Simulation summary

Crystal  Space group  Case  Theory  Remark  Result
C1 Ti1 V1  I4̄2d  (110) surface plane, 7.3 Å film  v2-sregTM  -  spin polarisation near the Fermi level 24.10 %; largest spin moment on one atom 1.470 μB
Ca6NiAs2  P-62m  (10-10) surface, 13.6 Å film  DFT-LDA  -  work function 2.5 eV
NbWS3Se  P3m1  neutral Se vacancy (site 1 of 2), 48-atom cell  r²SCAN+rVV10  doubtful: the cells may differ in a second way, such as a distortion that only some of them made, so their differences needn't come from the stated change  density of states within about 0.4 eV of the Fermi level 0.389 states/eV per atom
ordered Ge₀.₆Si₀.₄  Imm2  neutral native Si interstitial (Siᵢ), 30-atom cell, Ge-rich  rev-vdW-DF2  doubtful: it includes the strain energy of another functional's geometry  formation energy 3.8 eV